Simulation summary

We ran DFT-PBEsol on interstitial O in Al3Ni [Pnma] (remark: not checked against measurements) and found that its relative formation energy of O (most stable site = 0) under extreme Al-rich conditions, at which a native defect forms at no energy cost is 0.79 eV, its relative formation energy of O (most stable site = 0) under extreme Ni-rich conditions, at which a native defect forms at no energy cost is 0.00 eV and its formation energy relative to the most stable O site, at the midpoint of the chemical potential range is 0.00 eV.

When MoN(CO)(ads) → MoN(ads) + CO(ads) on Mo(110) is calculated with RPBE//rev-vdW-DF2 (remark: this method puts whole depositions too far uphill), the reaction energy E_rxn, non-interacting separate adsorbates is 0.62 eV.

When the reaction Si-Si + HF → Si-F + H-Si of one molecule with one Si-Si bond in amorphous SiOₓ with x = 1.5 (modelled as Si44O66) (at one 2.37 Å bond picked for a low product, with the attacked Si bonded to 3 O and 1 Si, and the leaving Si to 2 O and 2 Si at angles of 99°, 109° and 117° to the bond, in the product) is calculated with r2SCAN+rVV10 (remark: the glass is a bond-switching model), the separation between the attacked Si and the departing Si is 3.83 Å, the Si–F distance (attacked atom to the molecule's F) is 1.58 Å, the distance d(F–H) between the molecule's F and the H being transferred is 4.07 Å and the d(Si_leaving–H_transferred) is 1.49 Å.

We ran LC-ωPBE-D3(BJ)/SMD//B3LYP-D4 with no outer waters on the aqueous conversion of [Hf(H3SiO4)(OH)5]²⁻ (octahedral, singlet, ligand bound by 1 O, protonated at O ×3) to [Hf(H2SiO4)(OH)4]²⁻ (octahedral, singlet, ligand bound by 2 O, protonated at O ×2) (balanced by liquid water; ligand, in any protonation state: silicate) (remark: not checked against measurements) and found that its ΔG° at 25 °C is 13.0 kJ/mol.

When the reaction O-H* + O-SiH2(NHtBu)* → (O)2SiH2* + tBuNH2 (later ligand exchange; following O-H* + SiH2(NHtBu)2 → O-SiH2(NHtBu)* + tBuNH2; the grafted Si is bonded to one O of the surface) on a-InGaZnO4 with 6.9 OH/nm² (slab model with a 1.16 nm² lateral cell) is calculated with r2SCAN+rVV10 (remark: one patch of a glass that a learned potential made; the saddle covers only part of the step), the zero-point vibrational energy correction to the barrier height is 0.05 eV.

We ran DFT-HSE06 on Mg on C's site in C [Fd-3m] (charge +1, spin 3/2, about Td symmetry, nucleus: C with 4 C at 1.52 to 1.54 Å, 3.69 Å from the atom with the most spin, mean of 12 alike) and found that its isotropic ¹³C hyperfine coupling constant is 1.87 MHz, its b(¹³C) (where A∥ = a + 2b) is 0.57 MHz, its site spin magnetisation (Voronoi-cell integration) is 0.010 electrons, its s-projected spin magnetization within the atom's PAW sphere is 0.001 electrons and its net p-electron spin within the atom's projector augmented-wave sphere is 0.006 electrons.

When a C atom (in CH3; bonded to 3 H, and to Ir of the surface; one of 2 alike) of reacted InMe3 (split into CH3In (on Ir) and 2 × CH3 (on Ir)) on clean Ir(111) (coverage 0.98 × 10¹⁴ cm⁻²) is calculated with r2SCAN ΔSCF on r2SCAN+rVV10 geometries (remark: not checked against measurements; other products may be lower), the ΔBE(C 1s) vs. C bonded to 3 H and In in InMe3(g) (adsorbate-free surface work function added) is -1.06 eV, the initial-state part of the C 1s shift (relative to C bonded to 3 H and In in gaseous InMe3, after adding the adsorbate-free surface's work function) is 1.52 eV and the final-state (screening) part of the C 1s shift (relative to C bonded to 3 H and In in gaseous InMe3, after adding the adsorbate-free surface's work function) is -2.58 eV.

When the gas-phase reaction ZnF(OH) → ZnF + OH is calculated with r2SCAN-D4//PBE0-D3(BJ) (remark: not checked against measurements), the bond dissociation enthalpy, ΔH_298 is 393.4 kJ/mol.

We ran optB88-vdW//rev-vdW-DF2 on CH3CH2CH2C* dissociation to CH3CH2CHC* + H* at the (10-15) surface of ruthenium (remark: not checked against measurements) and found that its reaction energy E_rxn, non-interacting separate adsorbates is -0.31 eV.

We ran r2SCAN on HSE06 geometries on a hydrogen interstitial in alpha-quartz GeO2 [P3121] (charge 0, spin 1/2, about C1 symmetry, nucleus: Ge with 3 O at 1.78 to 1.82 Å, with the most spin) (remark: this charge is never the stable one; the sign means little, as η is near 1) and found that its ⁷³Ge quadrupolar coupling constant is 24.6 MHz.

We ran transition-state theory on rev-vdW-DF2//r2SCAN+rVV10 on the reaction O-H* + HfCp(NMe2)3 → O-Hf(C5H5)(NMe2)2* + HNMe2 (HfCp(NMe2)3 = (cyclopentadienyl)tris(dimethylamido)hafnium) at a full inhibitor layer of acetylacetone (enol) (bound by Hacac + OH* → C5H7O2* + H2O; 3.3 per nm²) on a-HfO2 (6.7 OH/nm²) (surface cell area 1.19 nm², p = 10 Pa) (remark: not checked against measurements; a higher saddle may lie on the way; a surface atom is drawn up, over an unknown barrier; an unconfirmed saddle; one patch of a glass that a learned potential made; with estimated vibrations) and found that its log10 of the net rate per site in s⁻¹ at 150 °C, for this reaction in the absence of competing ones is -26.5, its log10 of the net rate per site in s⁻¹ at 250 °C, for this reaction in the absence of competing ones is -22.8 and its log10 of the net rate per site in s⁻¹ at 350 °C, for this reaction in the absence of competing ones is -20.3.

When an O atom (bonded to 1 In and 2 Ga at 1.84 to 2.43 Å) in amorphous In-Ga oxide (In:Ga = 1:1) (defect-free, quenched sample 4) is calculated with HSE06 on r2SCAN geometries (remark: such values missed their lab check; a learned potential made the glass), the ¹⁷O QCC (C_Q) is 5.39 MHz.